Calculated properties

Formula & Symmetry & System & Functional & Remark & Formation energy [eV] \\
\hline
SrMgIrGe$_2$ & I$\bar{4}$m2 & point defect V$_\text{Ir}^{×}$, 25-atom cell, chemical potentials of the pure elements & PBEsol & - & 1.0 \\
Zr$_4$Co$_7$Ge$_6$ & Im$\bar{3}$m & point defect Co$_\text{Zr}^{×}$, 34-atom cell, chemical potentials of the pure elements & r2SCAN & - & 3.1 \\
Mg14NiSn & Amm2 & neutral Mg vacancy (site 1 of 7), 32-atom cell, from the pure elements & TPSS & doubtful: it includes the strain energy of another functional's geometry & 0.9 \\
Ba$_2$AuIn$_3$Al$_4$ & P$\bar{4}$m2 & point defect In$_\text{Al}^{×}$ (site 2 of 3), 30-atom cell, chemical potentials of the pure elements & r2SCAN & - & -0.3 \\